Compound & Space group & Method & Formation energy from the elements [eV per atom] & experimental value \\
\hline
Cu3Al & Pmmm & DFT (r2SCAN) & -0.15 & Cu3Al (phase not stated): formation enthalpy = -16.8 kcal/mol (298 K) \\
wurtzite ZnSe & P63mc & MACE-MPA-0 (machine-learned potential) & -0.73 & ZnSe (F-43m): formation enthalpy = -163 kJ/mol (298 K) \\
LiRu$_6$P$_4$ & P$\bar{6}$m2, #187 & DFT (r2SCAN) & -0.57 & - \\
ordered MgS$_{0.8}$Te$_{0.2}$ & R3m, #160 & DFT-PBEsol & -1.26 & - \\